{"compound": "amorphous SiO2 with 4.1 OH per nm²", "system": "reaction O-H* + Zr(NMe2)4 → O-Zr(NMe2)3* + HNMe2 (Zr(NMe2)4 = tetrakis(dimethylamido)zirconium) at a full inhibitor layer of acetic acid (bound by AcOH + OH* → C2H3O2* + H2O; 3.4 per nm²), 1.45 nm² cell, gas at 10 Pa", "method": "transition-state theory on r²SCAN+rVV10", "remark": "not checked against measurements; from a constrained structure, not a true saddle; one patch of a glass that a learned potential made; the slab has a lower form; with estimated vibrations", "log10(net TOF / s⁻¹) at 150 °C, without competing reactions": -5.8, "log10(net TOF / s⁻¹) at 250 °C, without competing reactions": -5.7, "log10(net TOF / s⁻¹) at 350 °C, without competing reactions": -5.6}
{"compound": "amorphous Si3N4 with 4.3 NH2 and 4.3 NH per nm²", "system": "reaction [C4H10N]H* + RuO4 → [C4H10N]ORuO2(OH)* at a full inhibitor layer of butylamine (bound by BuNH2 → C4H11N*; 1.7 per nm²), less one molecule per cell,, 1.16 nm² cell", "method": "r²SCAN+rVV10", "remark": "an unconfirmed saddle; one patch of a glass that a learned potential made; the slab has a lower form", "Bader charge on the reacting C atom in the transition state [e]": -0.07, "Bader charge on the reacting H atom in the transition state [e]": 0.39}
{"compound": "diamond cubic silicon", "system": "Si self-interstitial (Si(i)), lowest-energy configuration for each charge state", "method": "HSE06", "one third of the trace of the isotropic elastic dipole tensor, Tr(P)/3, in the +2 charge state with the Fermi energy at the valence-band edge (positive if the defect expands the lattice) [eV]": 7.6}
{"compound": "F interstitial at the (110) twin boundary of MnP-type NiSi", "system": "solute concentration per unit boundary area: 1.47 nm⁻²", "method": "PBEsol + Landauer transport", "remark": "the same calculation in r2SCAN missed its lab check on pure metals' clean boundaries", "increase in resistance-area product over the clean boundary [fΩ m²]": 0.44, "RA product [fΩ m²]": 1.58, "mean electron reflectivity [%]": 49.4, "conductance per area from the Landauer formula [×10¹⁵ S/m²]": 0.3123}
{"compound": "(001) rs-MgO/rs-BeO SL", "system": "7/1 stacking of cation planes, fully relaxed cell, P21 symmetry, pseudocubic setting a ≤ b", "method": "r²SCAN+rVV10", "remark": "not checked against measurements; functionals give different space groups", "mean Mg polar displacement ⟨ua⟩ [Å]": 0.000, "b component of the average Mg polar displacement [Å]": 0.036, "average Mg polar off-centering along c [Å]": 0.000, "P_ionic from formal oxidation states [μC cm⁻²]": 13.5}
{"compound": "amorphous Al2O3 with 7.2 OH/nm²", "system": "reaction O-[C3H9Si]* + Hf(NMe2)4 → O-Hf(NMe2)3* + [C3H9Si]NMe2 (Hf(NMe2)4 = tetrakis(dimethylamido)hafnium) at a full inhibitor layer of (dimethylamino)trimethylsilane (bound by SiMe3(NMe2) + H* → SiC3H9* + C2H7N; 2.7 per nm²), less one molecule per cell,, 1.11 nm² periodic slab model", "method": "r²SCAN+rVV10", "remark": "one patch of a glass that a learned potential made; the slab has a lower form", "Bader charge on the reacting O atom in the transition state [e]": -1.57, "Bader charge on the reacting Si atom in the transition state [e]": 2.98, "Bader charge on the reacting Hf atom in the transition state [e]": 2.48, "Bader charge on the reacting N atom in the transition state [e]": -1.41}
{"compound": "2H-molybdenum(IV) sulfide", "system": "Cr at an interstitial site (Cr(i))", "method": "r²SCAN+rVV10 with HSE06 band edges", "remark": "a lower state may be missing; less sure for a partly filled d or f shell; a charge may not be stable", "ε(+1/+2) − Ev [eV]": 0.20, "Ec − ε(+1/+2) [eV]": 1.28}
{"compound": "Ta2O5 glass", "system": "reaction Ta-O + HF → Ta-F + H-O of one molecule with one Ta-O bond, at the bond site of the lowest-energy saddle point identified", "method": "rev-vdW-DF2 on r²SCAN+rVV10 geometries", "remark": "barely checked against measurements; a learned potential made the glass; probably about 0.2 eV too low, to judge by coupled cluster on molecules; the search is unsure in glasses with a metal; the molecule may have easier ways to react; the attacked bond doesn't fully break; includes the molecule's move from another atom, where it may react more easily", "reaction barrier measured from the molecule's most stable state beside the bond [eV]": 0.04}
{"compound": "an adlayer of AlCl on Al-terminated Al3Ti(110)", "system": "1.4 nm² cell", "method": "r²SCAN+rVV10//rev-vdW-DF2", "remark": "not checked against measurements; at best metastable in rev-vdW-DF2; lies above a mixture of thinner and denser layers in rev-vdW-DF2", "ΔE_ads per adsorbate (mean, 4.3 nm^-2, negative = exothermic) [eV]": -2.42}
{"compound": "a-InGaZnO (In:Ga:Zn = 1:2:1)", "system": "O atom (neighbours Ga at 1.81 Å (which has 4 O), In at 2.10 Å (5 O), In at 2.19 Å (6 O); 2.87 Å from the defect) at an O vacancy (charge +2; the missing O was bonded to 1 In, 1 Ga and 1 Zn; nearest metals Zn at 2.1 Å, Ga at 2.7 Å, In at 2.9 Å, Zn at 3.4 Å and Ga at 3.5 Å)", "method": "LAK with a full core hole on r²SCAN geometries", "remark": "such values missed their lab check; a learned potential made the glass; includes a lasting rearrangement of the glass", "shift in the O K-edge absorption threshold with respect to the same atom without the defect [eV]": -0.40, "defect-induced shift of the same atom's O K-edge absorption centroid [eV]": -0.12}
{"compound": "Ir_Ta in a-Ta36Si14N50", "system": "mean across local environments, one per site", "method": "r²SCAN", "remark": "not checked against measurements; a learned potential made the glass; some hops end in hardly any well; only 1 site gave a value; sites were chosen for an easy hop of the host's atom", "energy barrier for hopping into an adjacent Ta vacancy [eV]": 1.92}
{"compound": "GaF3 (01-12) with one GaF3 unit added", "system": "reaction GaCl2* + F* → GaFCl2(g) at the added Ga atom (originally bonded to 6 F), in-plane supercell area: 2.01 nm2", "method": "HSE06-D3(BJ)//r²SCAN+rVV10", "remark": "not checked against measurements", "E_des of the etch product [eV]": 2.24}
{"compound": "a-InGaZnO (In:Ga:Zn = 3:1:2)", "system": "O atom (of a hydroxyl; neighbours In at 2.17 Å (which has 5 O), In at 2.29 Å (5 O), In at 2.38 Å (5 O); H at 0.972 Å; 0.97 Å from the defect) at an O vacancy holding two H (charge +2; as one H on metal and a hydroxyl; the missing O was bonded to 4 In; nearest metals In at 2.0 Å, In at 2.2 Å, In at 2.3 Å, In at 2.5 Å and Ga at 3.5 Å)", "method": "r²SCAN", "remark": "not checked against measurements; a learned potential made the glass; includes a lasting rearrangement of the glass; without the cell's charged background, about 0.2 eV higher per unit of positive charge; with the core hole its sign may differ", "initial-state oxygen 1s core-electron binding energy minus its mean value in the film without defects [eV]": 1.55, "initial-state ΔBE(O 1s) vs. the same atom without the defect [eV]": 0.94}
{"compound": "aqueous cleavage of the Si-O bond of Si(OSiH3)2(SiH3)-OSiH3 (a cluster model of silicon's native oxide) by HF2⁻", "system": "microsolvated by 3 extra waters, 1 mol/L etchant, associative route", "method": "LC-ωPBE-D3(BJ)/SMD//B3LYP-D4", "remark": "this method missed its lab check; the change with temperature is unreliable", "log₁₀(k_TST/s⁻¹) per bond (80 °C, [etchant] = 1 M)": 2.4}
{"compound": "isolated Cu adatom at an Bi-alloyed close-packed step edge on Cu(100) (Bi in alternate edge sites)", "method": "PBEsol", "remark": "the adatom is metastable, as it's lower once it enters or rearranges the surface; the added element's arrangement is assumed", "energy change on moving from the terrace to the foot of the step [eV]": -0.367}
{"compound": "an isolated pair of neutral Be and Se atoms", "system": "lowest electronic state found, head-on collision, by centre-of-mass energy", "method": "scalar-relativistic Hartree-Fock", "remark": "not checked against measurements", "closest-approach distance at 1 eV [Å]": 1.514, "closest-approach distance at 3 eV [Å]": 1.423, "closest-approach distance at 10 eV [Å]": 1.245, "closest-approach distance at 30 eV [Å]": 1.011, "closest-approach distance at 100 eV [Å]": 0.720, "closest-approach distance at 300 eV [Å]": 0.512}
{"compound": "3R-indium monoselenide", "system": "Cl at an interstitial site (Cl(i)), using elemental reference phases for the atomic chemical potentials", "method": "r²SCAN+rVV10 with HSE06 band edges", "remark": "a lower state may be missing; not converged with the cell's size; not checked against measurements", "defect formation energy with EF halfway between the VBM and CBM [eV]": -1.23, "favored charge state for the Fermi level at the gap center [e]": 1}
{"compound": "cubic platinum", "space_group": "Fm-3m, cubic", "system": "substitutional Zn solute on the Pt site at a coherent (111) twin boundary", "method": "PBEsol on r²SCAN geometries", "remark": "not checked against measurements", "segregation energy at the site closest to the fault plane (negative = bound) [eV]": 0.016, "E_seg at the most stable site near the fault, negative for binding [eV]": -0.011}
{"compound": "gas-phase reaction SiPh(OMe)3 → SiHPh(OMe)2 + HCHO", "method": "PBE0-D3(BJ)", "remark": "not checked against measurements", "298 K reaction enthalpy [kJ/mol]": 210.6, "molar reaction entropy Δ_rS_m at 298 K and 1 bar [J/(mol K)]": 161}
{"compound": "α-AlF3(01-12) at its fivefold site", "system": "reaction Al(NMe3)2* + 3 F* → Al vacancy + AlF3(NMe3)2(g) at a top Al atom (originally bonded to 5 F), 1.92 nm² cell", "method": "rev-vdW-DF2//r²SCAN+rVV10", "remark": "not checked against measurements; a state may be metastable", "E_des of the etch product [eV]": 2.58}
{"compound": "isolated slab with 6 metal-atom layers built from bulk antipolar Pbca HfO2 in the (100) orientation", "system": "H2O adsorbed on both surfaces at 2 per 26 Å² each, indexed to lattice parameters 10.0, 5.2 and 5.0 Å", "method": "HSE06 on r²SCAN+rVV10 geometries", "remark": "not checked against measurements; sensitive to the arrangement of H", "absolute vacuum-level difference between the two surfaces [eV]": 0.00, "ionization potential change ΔI compared with the bare slab (bulk valence band top to vacuum level, both faces averaged) [eV]": -0.56}
{"compound": "cubic cadmium telluride", "space_group": "F-43m, cubic", "system": "(110) APB, after in-plane rigid-body translation from the ideal structure, 3% tensile strain normal to the plane, including work against the constant stress", "method": "r²SCAN", "remark": "not checked against measurements", "fault energy per unit area [mJ/m²]": 950}
{"compound": "an N vacancy near the interface of Si3N4 on the polar faces of Al0.25Ga0.75N", "system": "3.7 Å into the amorphous Si3N4 from interface 2, the N face, (000-1), of Al0.25Ga0.75N against Si3N4, at a site bonded to 3 Si, Fermi level at the VBM of Al0.25Ga0.75N, against N2 molecules", "method": "HSE06", "remark": "one site in one model; includes a wider rearrangement of the stack; the carrier is trapped on other atoms nearby; not converged with the cell's size; not checked against measurements", "formation energy of the 0 charge state [eV]": 1.51}
{"compound": "a-InGaZnO (In:Ga:Zn = 1:4:1)", "system": "12 O atoms (those within 4 Å of the defect) at an O vacancy (charge 0; the missing O was bonded to 3 Ga; nearest metals Ga at 1.4 Å, Ga at 1.6 Å, Ga at 2.1 Å, Ga at 2.8 Å and Ga at 3.4 Å)", "method": "r²SCAN", "remark": "not checked against measurements; a learned potential made the glass", "average defect-induced change in the initial-state O 1s binding energy of the same atoms [eV]": 0.02}